r²SCAN predicts that a sheet of HfS3 has a mean distance to the nearest neighbour of 2.324 Å, a height between the outermost atoms of 5.852 Å, a lattice constant a of 3.598 Å, a lattice constant b of 5.134 Å and a mean distance from Hf to its 8 nearest neighbours of 2.620 Å.
PBEsol gives FeZrF6 in Fm-3m a density of states within about 0.4 eV of the Fermi level of 0.504 states/eV per atom, a spin polarisation near the Fermi level of -100 % and a largest spin moment on one atom of 3.562 μB.